{"formula": "SrSbAsO6", "sg": "P312", "case": "point defect F_i (q = 0), vs. pure elements, 27 atoms/cell", "xc": "HSE06", "E_form [eV]": 0.53}
{"formula": "Mn2GaGe(110) surface", "sg": "I4mm", "case": "film 3.8 angstroms in thickness", "xc": "HSE03", "calculated band gap Eg [eV]": 0.00}